rigid-ion Morse (force field) gives monoclinic Sc2Sn2O7 (C2/m, #12) (remark: without LO-TO splitting) a highest zone-center phonon frequency of 983 cm⁻¹.
BLYP+D3(BJ) predicts that monoclinic Al3Ga3S6TeSe2 (Cm, #8) has a hole mass (harmonic mean over directions) of 0.790 m_e.
HISS gives MgCrRh4Ga2 (P4/mmm) a computed band gap of 0.0 eV.
HSE06 predicts that awaruite (Ni3Fe) ((111) in-plane biaxial strain of +3%) has a computed band gap of 0.0 eV.